Relaxed structures from a DFT study of Ir on Zn's site in Zn4SeS3 (P-43m)

They can include metastable forms and reference structures, such as a clean host or a free molecule. Learned potentials proposed many of the starting structures, and made any amorphous part.

A periodic cell (IrS36Se12Zn47, charge -1, atomic moments summing to 1.5 μB), relaxed in r2SCAN:
96
Lattice="5.4591 10.9182 5.4591 5.4591 5.4591 -10.9182 -5.4591 10.9182 -5.4591" pbc="T T T"
Se 0.085 16.48 -16.289
Ir 1.424 18.177 -14.943
S 0.005 13.656 -13.648
Zn 1.442 15.034 -12.371
S 2.744 13.648 -10.95
Se 0.004 16.362 -10.915
S 2.729 19.097 -10.918
Zn 1.431 12.323 -9.553
Zn 4.055 9.466 -9.486
Zn 6.852 12.273 -9.523
Zn -1.403 14.975 -9.531
Zn 4.061 14.961 -9.536
Zn 1.401 17.766 -9.525
Zn 4.048 20.428 -9.535
Zn 6.864 23.244 -9.511
S 2.719 10.919 -8.194
S 5.457 13.628 -8.199
S 0.043 13.655 -8.243
S 2.736 16.365 -8.196
S -0.004 19.097 -8.192
S 5.451 19.096 -8.198
S 2.734 21.836 -8.186
S 8.185 21.822 -8.19
S 5.31 8.168 -8.045
Zn 1.389 9.515 -6.863
Zn 6.83 9.468 -6.879
Zn -1.317 12.278 -6.938
Zn 4.061 12.294 -6.858
Zn 1.394 14.974 -6.867
Zn 6.854 14.957 -6.87
Zn 4.062 17.757 -6.867
Zn 1.393 20.429 -6.872
Zn 6.854 20.416 -6.866
Zn 4.075 23.246 -6.868
Zn 3.972 6.821 -6.773
S -2.591 13.621 -5.601
S -2.729 8.196 -5.452
Se 0.01 10.903 -5.451
S 2.726 13.638 -5.465
S 8.201 13.655 -5.459
Se 0.012 16.378 -5.454
Se 5.459 16.363 -5.459
S 2.729 19.094 -5.474
S 8.18 19.09 -5.466
Se 5.467 21.833 -5.468
S 2.675 8.2 -5.407
Se 5.467 10.922 -5.446
Zn 4.057 9.521 -4.059
Zn 1.398 12.311 -4.053
Zn 6.87 12.325 -4.057
Zn -1.418 14.925 -4.09
Zn 4.046 14.968 -4.066
Zn 9.572 15.029 -4.095
Zn 6.87 17.764 -4.052
Zn 4.057 20.423 -4.079
Zn 1.367 6.863 -4.025
Zn -1.452 9.574 -4.019
Zn 1.399 17.782 -4.048
S -2.796 11.004 -2.796
S 2.727 5.46 -2.739
S -0.032 8.194 -2.718
S 2.724 10.908 -2.718
S 0.001 13.638 -2.727
S 5.442 13.635 -2.725
S -2.733 16.346 -2.733
S 2.731 16.375 -2.725
S 8.175 16.351 -2.722
S 0.002 19.116 -2.715
S 5.453 19.095 -2.737
S 2.738 21.809 -2.744
Zn 1.433 4.003 -1.402
Zn -1.387 6.824 -1.389
Zn 4.061 6.835 -1.398
Zn 1.383 9.502 -1.396
Zn -1.441 12.283 -1.44
Zn 4.053 12.3 -1.389
Zn 1.383 14.968 -1.407
Zn 6.841 14.965 -1.402
Zn -1.416 17.762 -1.416
Zn 4.048 17.782 -1.386
Zn 1.365 20.49 -1.343
Se 0.004 5.404 0.005
S 2.719 8.168 -0.001
Se -0.002 10.917 -0.002
Se 5.461 10.903 0.005
S 2.722 13.641 -0.002
S 8.179 13.637 -0.005
Se -0.001 16.379 0
Se 5.451 16.373 0.009
Zn 4.048 9.497 1.396
Zn 1.405 12.301 1.405
Zn 6.867 12.306 1.412
Zn 4.056 14.959 1.401
S 2.734 10.904 2.734
S 5.452 13.63 2.723
Zn 4.097 12.272 4.099

A periodic cell (IrS36Se12Zn47, charge -3), relaxed in r2SCAN:
96
Lattice="5.4591 10.9182 5.4591 5.4591 5.4591 -10.9182 -5.4591 10.9182 -5.4591" pbc="T T T"
S 2.686 16.049 -13.301
Zn 1.25 14.802 -12.152
Se 5.365 16.481 -10.985
S 2.746 8.193 -10.92
Se 5.434 10.92 -10.934
S 2.745 13.561 -10.85
Se -0.066 16.379 -10.884
S 2.685 19.154 -10.886
Zn 4.09 15.018 -9.585
Zn 4.148 9.456 -9.476
Zn 1.436 12.264 -9.475
Zn -1.444 14.982 -9.502
Zn 1.4 17.76 -9.533
Zn 4.067 20.426 -9.538
S 0.046 13.681 -8.254
S 2.745 5.465 -8.192
S 5.548 8.144 -8.219
S 0.015 8.198 -8.203
S 2.771 10.881 -8.173
S 8.152 10.899 -8.17
S 5.461 13.65 -8.211
S 2.723 16.375 -8.193
S 8.2 16.376 -8.173
S 5.475 19.114 -8.189
S 2.705 21.816 -8.189
S 5.373 24.517 -8.181
Zn -1.361 12.341 -6.959
Zn 4.132 6.907 -6.918
Zn 4.05 12.343 -6.87
Zn 6.854 14.961 -6.88
Zn 4.053 17.776 -6.891
Zn 1.375 20.41 -6.874
Zn 6.882 20.454 -6.862
Zn 1.441 9.497 -6.841
Zn 6.773 9.526 -6.847
Zn 1.335 15.047 -6.82
Zn 9.581 17.723 -6.793
Zn 4.011 23.202 -6.839
S -2.772 13.644 -5.744
S 2.747 8.165 -5.465
S -2.761 8.267 -5.498
Se 0.078 10.971 -5.546
S 2.741 13.69 -5.479
S 8.197 13.655 -5.462
Se 5.471 16.389 -5.473
S 2.706 19.075 -5.48
Se -0.003 5.5 -5.447
Se 5.418 10.952 -5.42
Se -0.124 16.273 -5.361
Se 5.45 21.82 -5.449
Se -5.321 11.019 -5.344
Zn -2.025 10.346 -4.535
Zn 1.423 12.328 -4.061
Zn 6.861 12.334 -4.059
Zn 4.059 15.001 -4.061
Zn 9.579 15.041 -4.113
Zn 1.332 17.71 -4.126
Zn 6.885 17.782 -4.064
Zn 4.031 20.408 -4.075
Zn 1.38 6.932 -3.989
Zn 4.029 9.504 -4.047
Ir -3.431 12.319 -3.917
Zn -1.859 14.42 -3.789
S -0.009 8.255 -2.778
S -0.032 19.088 -2.766
S 2.71 21.803 -2.771
S -2.731 5.495 -2.741
S 2.726 5.489 -2.748
S 5.44 8.163 -2.723
S 2.719 10.906 -2.718
S 0.137 13.674 -2.714
S 5.462 13.669 -2.72
S 2.755 16.424 -2.732
Zn -1.841 12.6 -1.86
Zn 1.351 4.102 -1.466
Zn -1.337 6.943 -1.463
Zn 1.283 9.532 -1.376
Zn 4.031 12.321 -1.417
Zn 1.436 15.008 -1.403
Zn 6.857 15.021 -1.388
Zn -1.419 17.753 -1.426
Zn 4.052 17.842 -1.382
Zn 1.283 20.463 -1.405
Zn 4.08 6.81 -1.334
S 2.705 8.194 -0.007
Se 5.438 10.908 -0.017
S 2.726 13.646 0.011
S 8.155 13.645 0.007
Se 0.013 16.4 0.003
Zn 1.406 6.822 1.38
Zn 4.025 9.501 1.388
Zn 1.365 12.238 1.366
Zn 6.822 12.302 1.409
Zn 4.035 14.986 1.381
Zn 1.415 17.851 1.391
S 5.405 13.641 2.694

A periodic cell (IrS36Se12Zn47, charge -2, atomic moments summing to 0.8 μB), relaxed in r2SCAN:
96
Lattice="5.4591 10.9182 5.4591 5.4591 5.4591 -10.9182 -5.4591 10.9182 -5.4591" pbc="T T T"
S -0.004 13.68 -13.657
Zn 1.67 20.078 -12.737
Zn 1.434 15.063 -12.392
S 2.728 13.666 -10.964
Se -0.024 16.364 -10.933
S 2.76 19.073 -10.896
Zn 1.421 12.329 -9.566
Zn 4.03 9.486 -9.518
Zn -1.416 14.974 -9.529
Zn 4.034 14.967 -9.52
Zn 1.368 17.782 -9.545
Zn 4.042 20.444 -9.54
S 0.04 13.658 -8.257
S 2.702 10.932 -8.208
S 5.428 13.638 -8.191
S 2.694 16.37 -8.2
S 5.45 19.106 -8.209
S 2.713 21.848 -8.206
S 5.186 8.159 -8.063
Zn -1.331 12.243 -7.007
Zn 1.392 9.515 -6.877
Zn 6.846 14.961 -6.877
Zn 4.038 17.765 -6.893
Zn 1.388 20.424 -6.892
Zn 6.848 20.429 -6.88
Zn 4.05 23.251 -6.891
Zn 3.913 6.785 -6.792
Zn 4.096 12.24 -6.822
Zn 1.339 15.009 -6.822
S -2.602 13.617 -5.733
Se 5.559 10.804 -5.564
S -2.737 8.22 -5.465
Se -0.011 10.905 -5.485
S 2.727 13.633 -5.488
Se 5.431 16.368 -5.479
S 2.701 19.077 -5.493
S 8.163 19.094 -5.494
Se 5.447 21.838 -5.485
S 2.665 8.199 -5.421
S 8.187 13.697 -5.43
Se -0.103 16.262 -5.362
Se -5.331 11.079 -5.333
Zn 4.1 9.551 -4.122
Zn 1.38 12.325 -4.093
Zn 6.804 12.275 -4.138
Zn 4.029 14.965 -4.072
Zn 9.576 15.071 -4.114
Zn 1.321 17.733 -4.115
Zn 6.847 17.766 -4.085
Zn 4.04 20.401 -4.113
Zn 1.355 6.872 -4.039
Zn -1.472 9.606 -4.029
Ir -3.866 12.989 -3.867
Zn -1.813 14.619 -3.792
S 2.713 5.473 -2.759
S 2.721 10.911 -2.767
S -2.787 11.048 -2.788
S 5.428 13.62 -2.757
S 5.446 19.102 -2.753
S 2.72 21.791 -2.8
S -0.043 8.21 -2.733
S 5.433 8.173 -2.736
S 0.025 13.612 -2.7
S 8.12 16.333 -2.743
S 2.714 16.389 -2.747
S 0.031 19.155 -2.732
Zn 1.404 4.027 -1.431
Zn -1.382 6.847 -1.386
Zn 4.099 6.782 -1.365
Zn 1.401 9.508 -1.426
Zn -1.4 12.26 -1.401
Zn 4.027 12.306 -1.423
Zn 6.81 14.944 -1.419
Zn 1.382 14.983 -1.418
Zn 4.031 17.792 -1.41
Zn -1.373 17.875 -1.374
Zn 1.347 20.53 -1.344
Se 0.008 5.426 0.006
S 2.73 8.179 -0.031
Se 0.018 10.884 0.017
Se 5.441 10.91 -0.03
S 2.712 13.646 -0.01
S 8.167 13.641 -0.014
Se 0.003 16.401 0.001
Se 5.437 16.38 -0.012
Zn 1.4 6.867 1.399
Zn 4.045 9.503 1.386
Zn 1.407 12.302 1.406
Zn 6.836 12.305 1.387
Zn 4.042 14.97 1.388
Zn 1.4 17.81 1.398
S 2.74 10.91 2.738
S 5.428 13.635 2.702
S 2.725 16.382 2.723
S 2.768 5.617 2.765
Zn 4.118 12.26 4.116

A periodic cell (IrS36Se12Zn47, atomic moments summing to 2.3 μB), relaxed in r2SCAN:
96
Lattice="5.4591 10.9182 5.4591 5.4591 5.4591 -10.9182 -5.4591 10.9182 -5.4591" pbc="T T T"
Zn 1.39 14.968 -12.319
Se 0.006 10.924 -10.913
S 2.73 13.646 -10.921
Se 0.004 16.384 -10.921
S 2.727 19.106 -10.923
Zn 4.043 9.518 -9.526
Zn 1.412 12.319 -9.51
Zn -1.4 14.979 -9.533
Zn 4.057 14.979 -9.526
Zn 1.409 17.777 -9.513
Zn 4.055 20.436 -9.528
S 5.436 8.204 -8.172
S -2.725 10.918 -8.184
S 2.728 10.918 -8.179
S 5.453 13.645 -8.194
S 0.003 13.654 -8.199
S 2.735 16.378 -8.186
S 5.456 19.108 -8.193
S 2.734 21.835 -8.186
S 5.456 24.567 -8.195
Zn 4.043 6.855 -6.852
Zn 1.386 9.52 -6.86
Zn 6.856 9.523 -6.858
Zn -1.389 12.319 -6.869
Zn 4.061 12.318 -6.854
Zn 1.395 14.981 -6.864
Zn 6.847 14.974 -6.866
Zn 4.064 17.778 -6.856
Zn 1.391 20.437 -6.865
Zn 6.85 20.438 -6.865
Zn 4.063 23.237 -6.858
Se 0.005 5.464 -5.454
S 2.719 8.193 -5.458
Se -0.001 10.924 -5.453
Se 5.462 10.924 -5.451
S 2.723 13.648 -5.463
S 8.185 13.647 -5.467
S -2.712 13.666 -5.48
Se 0.01 16.386 -5.455
Se 5.463 16.38 -5.455
S 2.726 19.11 -5.464
S 8.183 19.105 -5.465
Zn -1.4 9.509 -4.068
Zn 4.053 9.52 -4.066
Zn -1.394 14.984 -4.06
Zn 4.053 14.977 -4.069
Zn 9.511 14.974 -4.067
Zn 6.866 17.778 -4.05
Zn 4.055 20.439 -4.068
Zn 1.408 6.859 -4.047
Zn 1.407 12.318 -4.05
Zn 6.869 12.32 -4.049
Ir -4.028 12.356 -4.029
Zn 1.411 17.781 -4.049
S -2.722 5.458 -2.723
S 2.74 5.459 -2.731
S -0.002 8.186 -2.728
S 5.456 8.189 -2.736
S -2.715 10.903 -2.715
S 2.733 10.917 -2.725
S -0.003 13.647 -2.731
S 5.453 13.648 -2.734
S -2.725 16.374 -2.725
S 2.734 16.376 -2.725
S 8.189 16.373 -2.728
S -0.006 19.108 -2.733
S 5.454 19.109 -2.733
Zn 1.394 4.06 -1.416
Zn -1.388 6.85 -1.388
Zn 4.066 6.86 -1.398
Zn 1.394 9.519 -1.402
Zn -1.393 12.317 -1.394
Zn 4.062 12.317 -1.395
Zn 1.392 14.978 -1.404
Zn 6.848 14.976 -1.406
Zn -1.396 17.773 -1.398
Zn 4.062 17.778 -1.396
Zn 1.395 20.436 -1.407
Se -0.002 0.001 -0.001
Se 0.011 5.45 0.011
S 2.725 8.185 -0.005
Se 0.008 10.918 0.006
Se 5.465 10.921 0.005
S 2.726 13.648 -0.003
S 8.185 13.65 -0.006
Se 0.006 16.381 0.005
S 2.724 19.108 -0.003
Zn 1.409 6.856 1.409
Zn 4.054 9.515 1.387
Zn 1.409 12.317 1.409
Zn 6.869 12.319 1.408
Zn 4.054 14.978 1.391
Zn 1.41 17.777 1.41
S 2.731 10.909 2.731
S 5.455 13.646 2.724
Zn 4.053 12.318 4.052

A periodic cell (IrS36Se12Zn47, charge +2, atomic moments summing to 0.8 μB), relaxed in r2SCAN:
96
Lattice="5.4591 10.9182 5.4591 5.4591 5.4591 -10.9182 -5.4591 10.9182 -5.4591" pbc="T T T"
Se 0.076 16.45 -16.286
Ir 1.446 17.792 -14.868
Zn 1.355 14.911 -12.279
Zn 4.082 23.244 -12.291
S 2.726 13.64 -10.915
Se 0.004 16.37 -10.921
S 2.717 19.089 -10.939
Zn 3.968 9.603 -9.599
Zn 1.363 12.313 -9.522
Zn -1.416 14.961 -9.527
Zn 4.051 14.979 -9.514
Zn 1.402 17.77 -9.508
Zn 6.869 17.774 -9.502
Zn 4.056 20.42 -9.527
S 5.443 8.213 -8.284
S -2.734 10.919 -8.185
S 2.706 10.926 -8.18
S 8.197 10.937 -8.177
S -0.022 13.653 -8.17
S 5.464 13.657 -8.19
S 2.714 16.368 -8.189
S 8.217 16.382 -8.152
S -0.005 19.089 -8.196
S 5.445 19.089 -8.192
S 2.721 21.819 -8.204
S 5.465 24.539 -8.188
Zn 1.388 9.497 -6.874
Zn -1.368 12.258 -6.881
Zn 4.053 12.331 -6.876
Zn 6.853 14.984 -6.854
Zn 4.041 17.767 -6.856
Zn 9.508 17.832 -6.864
Zn 1.39 20.42 -6.872
Zn 6.833 20.431 -6.878
Zn 4.044 23.199 -6.861
Zn 4.018 6.813 -6.833
Zn 6.893 9.552 -6.847
Zn 1.401 14.983 -6.846
Se 0.016 5.447 -5.45
S 2.746 8.193 -5.471
Se 0.017 10.917 -5.452
Se 5.46 10.919 -5.482
S 2.724 13.64 -5.467
Se 5.444 16.371 -5.462
S 2.708 19.091 -5.457
S 8.163 19.101 -5.463
Se 5.446 21.824 -5.455
S 2.735 24.556 -5.473
S -2.795 13.607 -5.383
S 8.22 13.678 -5.449
Se -0.012 16.37 -5.44
Zn 1.42 6.839 -4.059
Zn -1.309 9.416 -4.123
Zn 4.077 9.523 -4.058
Zn 1.429 12.315 -4.053
Zn 6.874 12.317 -4.059
Zn 4.052 14.965 -4.07
Zn 6.82 17.767 -4.064
Zn 4.043 20.412 -4.072
Zn -1.358 15.007 -3.983
Zn 9.499 14.953 -3.982
Zn 1.401 17.779 -4.031
S -2.699 10.872 -2.777
S 2.745 5.444 -2.712
S 0.033 8.168 -2.714
S 2.744 10.909 -2.735
S 0.022 13.635 -2.72
S 5.46 13.635 -2.746
S 2.731 16.366 -2.731
S 8.172 16.381 -2.732
S 0.012 19.138 -2.686
S 5.442 19.099 -2.726
Zn 1.351 4.085 -1.43
Zn -1.412 6.849 -1.417
Zn 4.064 6.868 -1.382
Zn 1.425 9.525 -1.391
Zn -1.348 12.345 -1.364
Zn 4.076 12.303 -1.406
Zn 1.434 14.968 -1.379
Zn 6.841 14.95 -1.4
Zn 4.071 17.736 -1.405
Zn 1.469 20.414 -1.394
Se 0.01 5.482 -0.001
S 2.745 8.2 0.018
Se 0.006 10.904 0.007
Se 5.47 10.907 -0.008
S 2.742 13.621 0.006
Se 0 16.35 -0.006
S 2.737 19.074 0.006
Zn 1.412 6.879 1.409
Zn 4.072 9.533 1.409
Zn 6.862 12.307 1.372
Zn 4.052 14.968 1.385
Zn 1.394 17.736 1.393
S 5.47 13.638 2.724
S 2.729 16.362 2.729

A periodic cell (IrS18Se6Zn23, charge -2, atomic moments summing to 0.8 μB), relaxed in r2SCAN with forces of up to 0.30 eV/Å left:
48
Lattice="-5.4591 -5.4591 5.4591 -5.4591 5.4591 5.4591 -5.4591 0 -10.9182" pbc="T T T"
Zn -6.837 -1.298 -9.416
S -8.241 -0.053 -8.088
Zn -6.897 1.346 -6.867
Zn -9.54 4.085 -6.756
Zn -10.003 -2.084 -6.086
S -7.799 -2.757 -5.604
Se -5.395 0.001 -5.46
Se -10.876 -5.408 -5.368
Se -10.945 0.039 -5.396
S -8.147 2.734 -5.427
Ir -9.489 -3.592 -4.21
Zn -6.766 -1.455 -4.059
Zn -9.44 1.383 -4.062
Zn -12.342 -1.396 -3.989
S -10.787 2.747 -2.765
S -11.021 -2.75 -2.679
S -8.132 -0.057 -2.732
S -2.742 -0.051 -2.713
S -13.65 0.006 -2.662
S -5.424 2.714 -2.707
Zn -9.485 -1.537 -1.463
Zn -12.099 1.323 -1.482
Zn -6.827 1.357 -1.394
Zn -9.411 4.109 -1.428
Zn -4.041 -1.426 -1.331
S -8.118 -2.761 0.023
Se -10.805 -0.092 0.001
S -8.134 2.709 0.015
Se -5.43 0.003 0.052
Zn -9.493 -4.068 1.396
Zn -12.318 -1.351 1.448
Zn -9.49 1.379 1.392
Zn -6.82 4.04 1.43
Zn -6.825 -1.411 1.451
Zn -3.961 1.36 1.494
S -13.64 0.063 2.687
S -5.494 -2.775 2.785
S -8.163 -0.001 2.765
S -10.842 2.692 2.778
S -5.436 2.725 2.764
Zn -12.304 1.333 4.039
Zn -6.86 -4.16 4.104
Zn -9.496 -1.421 4.097
Zn -6.841 1.42 4.106
S -8.184 -2.752 5.477
Se -10.873 0 5.503
S -8.157 2.745 5.529
Zn -9.486 1.423 6.941

A periodic cell (IrS18Se6Zn23, charge +3), relaxed in HSE06 with forces of up to 0.14 eV/Å left:
48
Lattice="-5.4591 -5.4591 5.4591 -5.4591 5.4591 5.4591 -5.4591 0 -10.9182" pbc="T T T"
Zn -6.935 -1.461 -9.441
Zn -6.949 1.278 -6.784
S -8.201 2.714 -5.468
Se -10.854 -5.394 -5.378
S -8.252 -2.805 -5.378
Se -10.922 0.006 -5.447
Se -5.469 -0.018 -5.435
Ir -9.483 -4.048 -4.02
Zn -9.522 1.378 -4.044
Zn -6.814 -1.366 -3.942
S -10.847 -2.813 -2.791
S -8.192 0.009 -2.716
S -2.718 -0.01 -2.687
S -10.939 2.72 -2.723
S -5.482 2.724 -2.709
Zn -12.267 1.281 -1.481
Zn -4.067 -1.386 -1.368
Zn -6.853 1.396 -1.365
Zn -6.794 -3.962 -1.322
Zn -9.419 -1.367 -1.337
Zn -9.607 3.962 -1.308
S -8.213 -2.758 0.035
Se -10.913 -0.014 -0.002
Se -5.479 -0.013 0.018
S -8.182 2.739 0.005
Zn -12.239 -1.503 1.318
Zn -6.879 -1.392 1.41
Zn -9.484 1.392 1.413
Zn -4.129 1.403 1.415
Zn -6.873 4.075 1.416
Zn -9.524 -4.074 1.46
S -5.468 -2.767 2.71
S -8.191 -0.008 2.741
S -2.763 -0.023 2.736
S -13.717 0.056 2.677
S -10.892 2.717 2.735
S -5.485 2.757 2.765
Zn -6.94 -3.968 4.011
Zn -9.534 -1.385 4.045
Zn -4.196 -1.36 3.986
Zn -4.003 4.003 4.003
Zn -6.88 1.396 4.055
Se -10.947 -0.019 5.444
S -8.241 -2.755 5.47
S -8.17 2.742 5.461
Zn -6.947 -1.36 6.74
Zn -9.536 1.399 6.803
S -8.208 -0.021 8.162

A periodic cell (IrS18Se6Zn23, charge +2, net moment 1 μB), relaxed in HSE06 with forces of up to 0.17 eV/Å left:
48
Lattice="-5.4591 -5.4591 5.4591 -5.4591 5.4591 5.4591 -5.4591 0 -10.9182" pbc="T T T"
Zn -6.9 -1.419 -9.45
Zn -6.98 1.298 -6.754
S -8.143 -2.855 -5.463
Se -10.854 -5.368 -5.357
Se -10.922 -0.04 -5.438
Se -5.471 -0.02 -5.437
S -8.227 2.73 -5.434
Ir -9.517 -3.923 -4.021
Zn -6.819 -1.413 -3.994
Zn -9.528 1.36 -4.046
S -10.979 -2.832 -2.684
S -8.199 -0.037 -2.73
S -2.715 -0.007 -2.69
S -10.908 2.732 -2.741
S -5.497 2.731 -2.727
Zn -12.236 1.3 -1.497
Zn -6.823 -3.996 -1.367
Zn -14.947 -1.409 -1.409
Zn -9.469 -1.42 -1.362
Zn -4.058 -1.391 -1.366
Zn -6.869 1.381 -1.392
Zn -9.563 4.043 -1.375
S -8.203 -2.763 0.027
Se -10.898 -0.021 -0.012
Se -5.479 -0.008 0.013
S -8.187 2.752 -0.024
Zn -12.287 -1.433 1.346
Zn -9.529 -4.073 1.446
Zn -6.874 -1.398 1.409
Zn -9.486 1.397 1.392
Zn -4.122 1.396 1.43
Zn -6.869 4.065 1.409
S -13.723 0.101 2.632
S -5.469 -2.765 2.717
S -8.19 -0.003 2.738
S -10.883 2.716 2.737
S -2.775 -0.033 2.757
S -5.48 2.759 2.779
Zn -6.912 -3.996 4.044
Zn -9.539 -1.395 4.043
Zn -4.134 -1.43 4.04
Zn -6.864 1.381 4.074
Se -10.946 -0.012 5.439
S -8.246 -2.756 5.469
S -8.158 2.745 5.473
Zn -6.932 -1.409 6.798
Zn -9.529 1.398 6.817
S -8.203 -0.021 8.168

A periodic cell (IrS18Se6Zn23, charge +1, net moment 2 μB), relaxed in HSE06 with forces of up to 0.14 eV/Å left:
48
Lattice="-5.4591 -5.4591 5.4591 -5.4591 5.4591 5.4591 -5.4591 0 -10.9182" pbc="T T T"
Zn -6.851 -1.367 -9.483
Zn -6.932 1.35 -6.793
S -8.185 -2.807 -5.517
Se -10.91 -0.025 -5.452
Se -10.88 -5.326 -5.427
Se -5.476 -0.025 -5.449
S -8.204 2.75 -5.439
Zn -9.517 1.383 -4.059
Ir -9.478 -3.984 -4.024
Zn -6.852 -1.436 -4.041
S -10.973 -2.809 -2.731
S -8.198 -0.036 -2.742
S -2.718 -0.001 -2.72
S -5.471 2.724 -2.732
S -10.892 2.754 -2.745
Zn -12.247 1.352 -1.473
Zn -6.818 -4.033 -1.362
Zn -14.943 -1.367 -1.397
Zn -9.503 -1.435 -1.399
Zn -4.055 -1.39 -1.391
Zn -6.866 1.383 -1.409
Zn -9.514 4.056 -1.374
S -8.199 -2.751 0.009
Se -10.9 -0.019 -0.019
Se -5.464 0.005 -0.001
S -8.173 2.73 -0.005
Zn -9.531 -4.072 1.413
Zn -12.294 -1.402 1.393
Zn -6.873 -1.384 1.386
Zn -9.498 1.393 1.391
Zn -4.093 1.415 1.411
Zn -6.851 4.063 1.402
S -5.465 -2.732 2.694
S -13.633 0.025 2.74
S -8.181 0.007 2.735
S -2.754 -0.001 2.737
S -10.898 2.718 2.73
S -5.455 2.766 2.772
Zn -6.9 -3.994 4.016
Zn -9.532 -1.388 4.041
Zn -4.099 -1.413 4.029
Zn -6.847 1.394 4.072
S -8.223 -2.733 5.451
Se -10.905 -0.001 5.466
S -8.142 2.768 5.464
Zn -6.889 -1.417 6.817
Zn -9.497 1.419 6.833
S -8.175 -0.003 8.164

A periodic cell (IrS18Se6Zn23, net moment 3 μB), relaxed in HSE06:
48
Lattice="-5.4591 -5.4591 5.4591 -5.4591 5.4591 5.4591 -5.4591 0 -10.9182" pbc="T T T"
Zn -6.866 1.397 -6.855
S -8.171 -2.711 -5.477
Se -10.916 -0.005 -5.458
Se -5.452 0.002 -5.467
S -8.19 2.73 -5.458
Zn -6.85 -1.392 -4.059
Zn -9.518 1.396 -4.062
Ir -9.488 -4.03 -4.033
S -10.932 -2.712 -2.716
S -8.188 0 -2.732
S -2.726 -0.003 -2.73
S -10.913 2.731 -2.735
S -5.452 2.722 -2.729
Zn -6.854 -4.056 -1.398
Zn -9.515 -1.393 -1.396
Zn -4.059 -1.398 -1.4
Zn -12.311 1.399 -1.408
Zn -6.857 1.396 -1.401
Zn -9.517 4.049 -1.395
S -8.187 -2.731 -0.002
Se -10.921 0.002 0.002
Se -5.457 -0.001 0
S -8.184 2.722 0.003
Zn -9.513 -4.063 1.396
Zn -12.309 -1.41 1.397
Zn -6.859 -1.397 1.397
Zn -9.519 1.397 1.402
Zn -4.06 1.401 1.396
Zn -6.856 4.059 1.399
S -5.461 -2.73 2.726
S -13.631 -0.016 2.742
S -8.188 0 2.73
S -2.727 0.003 2.723
S -10.916 2.73 2.729
S -5.46 2.727 2.729
Zn -4.063 -1.393 4.048
Zn -6.861 -4.056 4.057
Zn -9.52 -1.398 4.058
Zn -6.856 1.396 4.062
Zn -4.058 4.057 4.057
S -8.19 -2.729 5.457
Se -10.916 -0.001 5.461
S -8.188 2.727 5.456
Se -5.46 5.456 5.455
Zn -6.868 -1.393 6.855
Zn -9.52 1.401 6.859
Zn -6.859 4.057 6.859
S -8.192 0.004 8.19

A periodic cell (IrS18Se6Zn23, charge -1, net moment 2 μB), relaxed in HSE06:
48
Lattice="-5.4591 -5.4591 5.4591 -5.4591 5.4591 5.4591 -5.4591 0 -10.9182" pbc="T T T"
Zn -6.801 -1.343 -9.545
Zn -9.485 -1.46 -6.859
Zn -6.942 1.356 -6.778
S -8.053 -2.764 -5.589
Se -10.908 -0.061 -5.452
Se -10.837 -5.349 -5.38
Se -5.452 -0.02 -5.447
S -8.228 2.741 -5.419
Zn -6.863 -1.462 -4.083
Zn -9.518 1.369 -4.06
Ir -9.497 -3.672 -4.027
Zn -12.325 -1.454 -4.033
S -10.873 2.741 -2.769
S -8.19 -0.045 -2.737
S -2.725 -0.012 -2.727
S -5.477 2.731 -2.742
S -11.061 -2.756 -2.594
Zn -12.236 1.36 -1.481
Zn -9.485 4.119 -1.454
Zn -6.894 -4.097 -1.438
Zn -9.54 -1.463 -1.414
Zn -4.051 -1.413 -1.395
Zn -6.872 1.381 -1.419
Zn -15.006 -1.344 -1.346
S -8.179 -2.75 0.006
Se -10.898 -0.017 0.001
Se -5.459 -0.001 -0.001
S -8.187 2.733 -0.02
Zn -9.526 -4.064 1.398
Zn -6.86 -1.409 1.397
Zn -12.368 -1.34 1.425
Zn -9.517 1.401 1.387
Zn -4.06 1.406 1.409
Zn -6.854 4.047 1.395
S -5.469 -2.744 2.72
S -8.184 -0.002 2.732
S -2.747 -0.014 2.72
S -13.71 0.087 2.662
S -10.904 2.712 2.741
S -5.457 2.736 2.751
Zn -6.828 -4.104 4.088
Zn -9.529 -1.411 4.053
Zn -6.836 1.374 4.082
S -8.2 -2.745 5.443
Se -10.919 -0.001 5.452
S -8.16 2.735 5.466
Zn -9.51 1.403 6.856
S -8.197 -0.012 8.171

A periodic cell (IrS18Se6Zn23, charge -2, net moment 1 μB), relaxed in HSE06:
48
Lattice="-5.4591 -5.4591 5.4591 -5.4591 5.4591 5.4591 -5.4591 0 -10.9182" pbc="T T T"
Zn -6.785 -1.297 -9.562
Zn -6.937 1.266 -6.711
S -8.04 -2.804 -5.715
Se -10.897 -0.059 -5.438
S -8.226 2.767 -5.443
Se -10.795 -5.281 -5.344
Se -5.566 -0.142 -5.321
Zn -9.516 1.433 -4.061
Zn -4.14 1.369 -4.111
Ir -9.313 -3.394 -3.86
Zn -7.249 -1.757 -3.793
S -10.895 2.769 -2.769
S -2.746 0.008 -2.725
S -8.151 0.152 -2.696
S -11.176 -2.805 -2.589
Zn -9.255 -1.756 -1.801
Zn -12.161 1.269 -1.479
Zn -4.057 -1.405 -1.401
Zn -6.838 1.51 -1.386
Zn -9.545 4.197 -1.428
Zn -15.022 -1.303 -1.332
Se -10.772 -0.134 -0.106
S -8.165 -2.782 0.03
Se -5.468 0.022 -0.008
S -8.208 2.793 0.004
Zn -9.568 1.379 1.321
Zn -6.881 -1.396 1.382
Zn -12.348 -1.258 1.362
Zn -4.063 1.415 1.413
Zn -6.87 4.061 1.425
S -10.922 -2.666 2.689
S -5.495 -2.745 2.699
S -8.176 0.026 2.72
S -2.779 -0.026 2.715
S -13.699 0.118 2.674
S -10.878 2.676 2.77
S -5.456 2.746 2.764
Zn -4.051 -1.48 4.043
Zn -9.509 -1.393 4.027
Zn -6.817 -4.127 4.093
Zn -12.325 1.336 4.057
Zn -6.83 1.377 4.094
S -8.213 -2.753 5.414
Se -10.889 -0.026 5.482
S -8.154 2.754 5.47
Zn -6.879 -1.481 6.865
Zn -9.496 1.418 6.862
S -8.194 -0.026 8.144
